Calculated properties

| formula | symmetry | system | method | result |
|---|---|---|---|---|
| Cd2Pb2P3Sb | C2 | - | r²SCAN | theoretical E_gap 0.00 eV |
| NiCuPb2 intermetallic | P-3m1, #164 | - | r²SCAN | electronic density of states near the Fermi level (within about 0.2 eV) 0.508 states/eV per atom; mean magnitude of the group velocity on the Fermi surface 7.586 10⁵ m/s |
| InAl3Sb4 | R3m | on the lattice of GaAl3Sb4 | HSE | theoretical E_gap 1.39 eV |
| NaLi3Be2S4 (sodium lithium beryllium sulfide) | Cm, #8 | - | HISS | theoretical E_gap 5.62 eV |
| CsAgPo | P4/nmm, #129 | biaxially strained by +1% in the (001) plane | PET-MAD-S 1.6 (machine-learned potential) | cell volume per atom 38.4 Å³ per atom |
| Zr6CuAg intermetallic | Pm-3, #200 | - | GGA-PBEsol | ΔEf -0.04 eV atom⁻¹ |
| CrC (chromium carbide) | Cmcm, #63 | in the CrB lattice | r²SCAN | electronic density of states near the Fermi level (within about 0.2 eV) 0.691 states/eV per atom; mean magnitude of the group velocity on the Fermi surface 3.193 10⁵ m/s |
| Mo2Pb3Sb (molybdenum lead antimonide) | Fmm2, #42 | - | LDA | cell volume per atom 21.6 Å³ per atom |